sinoite (disilicon dinitride oxide), carbon substituting for silicon by DFT-r2SCAN (remark: this charge state isn't settled) => r_min(C–N), charge state q = -4 1.51 Å, distance of the C atom from the lattice site, charge -4 1.35 Å